With r²SCAN+rVV10, we obtain for Mo$_{6}$ThSe$_{3}$S$_{5}$ (#146) a volume of 19 Å³/atom.
With r²SCAN, we obtain for W$_{2}$O$_{9}$B$_{2}$ (#167) a bulk modulus B of 29 GPa.
Calculations on AuO6SbW (P42/mnm) with r²SCAN+U yield a formation enthalpy of -1.5 eV atom⁻¹.
Calculations on the (150) facet of AlBeCuSiPN$_{5}$ (#20) with r²SCAN yield a specific surface energy of 2.4 J/m^2.
Calculations on Ti$_{3}$RhTe$_{5}$ (#186) with r²SCAN+rVV10 yield a maximum local magnetic moment of 1.31 μ_B, a saturation magnetization of 0.00 T, a magnitude of the spin polarization at the Fermi level of 0.00 % and a ferromagnetic stabilization energy relative to the lowest competing magnetic order of -45 meV per magnetic atom.
With r²SCAN+rVV10, we obtain for the (101) facet of Ir$_{4}$Si$_{3}$As$_{2}$Te$_{3}$ (#1) (remark: may be polar) a specific surface energy of 1.4 J/m^2.
Calculations on ScHf3Ni12 (Im-3m) (double counting: fixed, kelvin: 600, wavelength: 633) with r²SCAN+DMFT at 600 K with a fixed double counting yield a band gap in the paramagnetic state (DMFT optics) of 0.0 eV and a reflectivity at 633 nm (DMFT) of 62 %.
Calculations on MnHfSi (#62) with r²SCAN yield a maximum local magnetic moment of 3.05 μ_B, a saturation magnetization of 0.00 T, a magnitude of the spin polarization at the Fermi level of 0.00 % and a ferromagnetic stabilization energy relative to the lowest competing magnetic order of -64 meV per magnetic atom.
Calculations on Au$_{5}$Ti$_{4}$C$_{3}$ (#164) with r²SCAN yield a D$_{calc}$ of 11.99 g/cm³, a decomposition energy (negative if stable) of 0 meV atom⁻¹, a crystal binding energy relative to isolated atoms of 5.51 eV atom⁻¹ and a D(E$_{F}$) of 0.28 per eV per atom.
Calculations on Ti$_{3}$Nd$_{2}$O$_{9}$ (#165) with HSE06 (remark: 4f levels left out) yield a calculated E$_{gap}$ of 3.8 eV.
With r²SCAN+rVV10, we obtain for cesium-intercalated graphite (CsC$_{8}$) (#180) a volume of 14 Å³/atom.
Calculations on W$_{12}$IrAl$_{7}$O$_{48}$ (#1) with r²SCAN yield a magnetization M of 0.0 Bohr magnetons per atom.
With r²SCAN, we obtain for CrN$_{2}$ (#194) a formation enthalpy of -0.3 eV atom⁻¹.
Calculations on Ba$_{3}$CoC$_{3}$N$_{3}$ (#176) with G0W0 with spin-orbit coupling yield a calculated E$_{gap}$ of 1.4 eV.
With r²SCAN, we obtain for the (100) facet of V$_{7}$TaAlGd$_{7}$O$_{32}$ (#42) a specific surface energy of 0.6 J/m^2.
With HSE06, we obtain for Mo$_{6}$GaLi$_{11}$O$_{24}$ (#1) a calculated smallest valence-to-conduction band separation at the same k-point of 3.57 eV and a D$_{calc}$ of 3.15 g/cm³.